We ran r2SCAN+rVV10 on cubic Ca(111)/hexagonal AlN(10-10) and found that its smallest cross-interface atomic separation is 2.37 Å and its interface dipole potential is -0.348 eV.
When orthorhombic Y<sub>4</sub>C<sub>5</sub>(110)/cubic BeSe(110) is calculated with r2SCAN+rVV10, the smallest cross-interface atomic separation is 1.74 Å and the interface dipole potential is -0.696 eV.
We ran r2SCAN+rVV10 on Pm-3m LaZn(100) on Pnma SrSnO3(101), fit 2 and found that its smallest cross-interface atomic separation is 2.01 Å and its interface dipole potential is 0.513 eV.
We ran r2SCAN+rVV10 on face-centered cubic Pt(110)/B2 TlCl(110), coincidence cell 2 and found that its smallest cross-interface atomic separation is 2.37 Å and its interface dipole potential is 1.02 eV.
When cubic RuAl(110)/cubic ZnGa<sub>2</sub>O<sub>4</sub>(110) is calculated with r2SCAN+rVV10, the smallest cross-interface atomic separation is 1.84 Å and the interface dipole potential is -0.0833 eV.
When cubic RuAl(100)/B1 MgO(100), coincidence cell 2 is calculated with r2SCAN+rVV10, the smallest cross-interface atomic separation is 2.30 Å and the interface dipole potential is 1.74 eV.
When hexagonal LiPd(10-11)/hexagonal GaN(10-10) is calculated with r2SCAN+rVV10, the smallest cross-interface atomic separation is 1.98 Å and the interface dipole potential is -0.800 eV.
We ran r2SCAN+rVV10 on cubic YMg(100)/cubic SrS(100) and found that its smallest cross-interface atomic separation is 2.81 Å and its interface dipole potential is 1.12 eV.
We ran r2SCAN+rVV10 on Fd-3m ZrMo2(100) on P21/c La2Si2O7(011) and found that its smallest cross-interface atomic separation is 2.12 Å and its interface dipole potential is 2.51 eV.
When trigonal Ti<sub>2</sub>O(0001)/cubic AlSb(110), coincidence cell 3 is calculated with r2SCAN+rVV10, the smallest cross-interface atomic separation is 2.67 Å and the interface dipole potential is 0.492 eV.
We ran r2SCAN+rVV10 on α-Al(111)/cubic CaO(100) and found that its smallest cross-interface atomic separation is 1.98 Å and its interface dipole potential is 3.14 eV.
We ran r2SCAN+rVV10 on cubic NiAl(111)/rhombohedral LaAlO<sub>3</sub>(0001) and found that its smallest cross-interface atomic separation is 1.77 Å and its interface dipole potential is 1.47 eV.
When Fm-3m Al(100) on P-42m AgIn5Se8(001) is calculated with r2SCAN+rVV10, the smallest cross-interface atomic separation is 2.59 Å and the interface dipole potential is -0.444 eV.
When Pm-3n V3Sn(110) on Amm2 BaTiO3(010) is calculated with r2SCAN+rVV10, the smallest cross-interface atomic separation is 1.81 Å and the interface dipole potential is 0.241 eV.
When face-centered cubic Au(111)/monoclinic Mg<sub>3</sub>P<sub>2</sub>O<sub>8</sub>(011) is calculated with r2SCAN+rVV10, the smallest cross-interface atomic separation is 2.29 Å and the interface dipole potential is -0.257 eV.
We ran r2SCAN+rVV10 on cubic AcH<sub>2</sub>(110)/orthorhombic CsS(101) and found that its smallest cross-interface atomic separation is 2.85 Å and its interface dipole potential is 1.13 eV.